Simulation summary

Within BLYP, the In(Ge) defect (3-fold site) in Hf₂Ge₃SiN₈ [Cm] (site fraction 1/6) (remark: doubtful: it includes the strain energy of another functional's geometry) is found to have a substitution energy E_sub of 1.09 eV. Within r²SCAN, the S(O) defect (site 3 of 4) in monoclinic Sr₂SiO₄ (site fraction 1/16) is found to have a lattice parameter a of 5.651 angstrom, a length of lattice vector b of 7.383 angstrom, a c-axis lattice parameter of 11.29 angstrom, an average distance from the dopant site to its nearest neighbor of 2.056 angstrom and a per-atom volume change ΔV/V0 of 5.293 %. Within r²SCAN+rVV10, Al₁₀NiCo₃Ti₂ [Amm2] is found to have a DOS within ~0.4 eV of EF of 0.413 states/eV per atom and a mixing energy relative to TiNi₂Al₅ and TiCo₂Al₅ in the I4/mmm structure of 0.514 meV per atom. Within PET-OMAD-S (machine-learned potential), a Zn₃Mg₂S₃Te₂(11-20) slab [R3m] (t_film = 6.1 Å) is found to have an E_surf of 0.40 J/m^2. Within GGA-PBEsol, Sb substituting for Zn in Ra2ZnTeO6 [Fm-3m] (1 in 4) is found to have a substitution energy E_sub of 0.67 eV. an AgMgBa(001) slab [Pnma] (t_film = 17.9 Å) was studied in HSE06, where its calculated bandgap equals 0.00 eV. Within r²SCAN, a Heusler GaNi₂Hf(110) slab (t_film = 6.4 Å) is found to have an E_surf of 1.81 J/m^2. Br substituting for Cl in K4H3Cl [Cmmm] (1 in 8) was studied in HSE06, where its calculated maximum bandgap in the neighbourhood of the Fermi energy equals 4.689 eV and its calculated gap between the highest occupied and lowest unoccupied levels equals 4.689 eV. The (11-20) surface of Mn2IrN [P-6m2] (6.6 Å film) was studied in HSEsol, where its total magnetic moment per atom equals 2.17 μ_B/atom. Within GGA-PBEsol, the V(Co)× defect (site 4 of 4) in Co₈TaTi₃ [R3m] (36-atom supercell, referenced to the pure elements) is found to have a formation energy of 2.07 eV. Within r²SCAN, a Rh₄MnHf₅(110) slab [P4/mmm] (t_film = 6.8 Å) is found to have a total magnetic moment per atom of 0.30 μ_B/atom. Al₄N₂PAs [Cm] was studied in TM, where its calculated bandgap equals 0.00 eV. a PtIrW₂(110) slab [P4/mmm] (t_film = 3.9 Å) was studied in r²SCAN, where its average nearest-neighbour interatomic distance equals 2.572 angstrom, its height difference between the highest and lowest nuclei in the film equals 1.840 angstrom and its closest atom–atom distance equals 2.523 angstrom. an AlGa₂In₂Sb₅(100) slab [I-4m2] (t_film = 8.9 Å) was studied in HSE12s, where its calculated lowest direct bandgap equals 1.155 eV. Ga₅NP₄ [I-4] was studied in GFN1-xTB (tight binding), where its elastic tensor component C44 equals 51.45 GPa, its frequency of the highest optical mode at Γ in the computed cell equals 364.8 cm^-1, its Poisson's ratio (Hill) equals 0.262, its empirically estimated Vickers hardness equals 6.107 GPa, its speed of sound (longitudinal, polycrystalline) equals 5.620 km/s and its shear sound speed (polycrystalline) equals 3.194 km/s. Rb₅Cl₄I [C2/m] was studied in HSE06, where its calculated lowest direct bandgap equals 5.004 eV. The (100) surface of ZrTaC2 [P4/nmm] (6.4 Å film) was studied in HSE06, where its workfunction equals 3.57 eV. Within r²SCAN, WTi2O6 [P-31m] is found to have a lattice parameter a of 4.975 angstrom, a c-axis lattice parameter of 4.393 angstrom, a density ρ of 6.623 g/cm^3, an average nearest-neighbour interatomic distance of 1.979 angstrom and a closest atom–atom distance of 1.975 angstrom. A (110) film of Cs2Ga2As2O (about 8 Å thick (on the ordered crystal's own axes), with K for the outermost Cs) was studied in HSE06, where its calculated bandgap equals 1.87 eV. Within r²SCAN, an Al₃GaN₂P₂(010) slab [Cm] (t_film = 6.9 Å) is found to have an electron affinity of 3.51 eV. The Re(Pu)× defect in RePuB₂ [Pnma] (32-atom supercell, referenced to the pure elements) was studied in GGA-PBEsol, where its formation energy equals 2.06 eV. The Hf(V) defect in VCuMgO₄ [Cmcm] (site fraction 1/4) was studied in HSE06, where its calculated maximum bandgap in the neighbourhood of the Fermi energy equals 1.460 eV, its calculated gap between the highest occupied and lowest unoccupied levels equals 0.000 eV, its net magnetic moment of the simulation cell (spin only) equals 1 μB and its largest on-site spin moment equals 0.399 μB. Within r²SCAN, a VTiC₂(11-20) slab [P6₃/mmc] (t_film = 7.4 Å) (remark: doubtful: the cells may be in different spin or electronic states, so their differences needn't come from the stated change) is found to have a DOS within ~0.2 eV of EF of 0.375 states/eV per atom. The Cᵢ× defect in W₄VTiN₆ [Pm] (supercell size: 24 atoms) was studied in r²SCAN+SOC, where its DOS within ~0.4 eV of EF equals 0.356 states/eV per atom.